Computed values

* KLu2AuO4 (space group P-3m1), gap: HSE06, wavelength: 589, thickness: 500: an independent-particle absorption spectrum (r2SCAN+rVV10, shifted to HSE06's gap) V-number 16.6
* rhombohedral Br2 H1 Lu1 (space group R3m, rhombohedral): r2SCAN with spin-orbit coupling r2SCAN spin splitting at the valence band maximum 0.000 meV, r2SCAN Rashba coefficient αR at the valence band maximum 0.00 eV Å, CBM spin splitting (r2SCAN) 32 meV, valley splitting energy at the top of the valence band with the r2SCAN meta-GGA 0.000 meV
* cubic intermetallic GdRu (space group Pm3̄m, cubic): DFT (r2SCAN) crystal density 10.78 g cm⁻³, cohesion energy 5.37 eV per atom, DOS at the Fermi level 0.62 per eV per atom
* tetragonal ordered Zr₀.₂₅Ti₀.₇₅Fe₂ (space group P4̄m2, tetragonal): DFT (r2SCAN) enthalpy of formation -0.21 eV per atom
* monoclinic thallium bismuth oxide (TlBiO₂) (space group P2/c, monoclinic): r2SCAN+rVV10 enthalpy of formation -1.08 eV per atom
* triclinic lithium cobalt tungsten oxide (Li₂CoW₂O₈) (space group P1̄, triclinic): r2SCAN+U magnetization M 0.00 μ_B/atom
* monoclinic B1 K3 Se3 (space group P2₁/m, monoclinic): hybrid DFT (HSE06) theoretical minimum direct band gap 3.21 eV
* trigonal C1 Li1 N2 Ta2 (space group P3̄m1, trigonal): DFT (PBE) magnetization M 0.00 μ_B/atom
* LaIrGe (space group I41md): DFT (r2SCAN) enthalpy of formation -0.94 eV per atom
* trigonal B3 K1 O14 Pb3 S2 (space group P3, trigonal): r2SCAN+rVV10 theoretical minimum direct band gap 4.67 eV
* monoclinic Ca2 O6 Sb1 Sc1 (space group P2₁/c, monoclinic): DFT (r2SCAN) enthalpy of formation -2.97 eV per atom
* monoclinic Ba3 H2 O10 Sn3 (space group Pm, monoclinic): r2SCAN+rVV10 bulk modulus 123 GPa
* trigonal O6 Pb2 Te1 (space group P312, trigonal): DFT (r2SCAN) average volume per atom 15.4 A^3/atom
* tetragonal Ge1 Li2 Pb1 S4 (space group I4̄2m, tetragonal): DFT (r2SCAN) magnetization M 0.00 μ_B/atom
* tetragonal potassium barium gadolinium sulfide (KBa₂GdS₄) (space group I4̄2m, tetragonal): DFT (PBE) magnetization M 0.88 μ_B/atom
* BaNiCo3O8 (space group R-3m): r2SCAN+U largest site-resolved magnetic moment 1.52 μ_B, saturation magnetic polarisation Js 0.07 T, E(lowest non-FM order) − E(FM) -71 meV per magnetic atom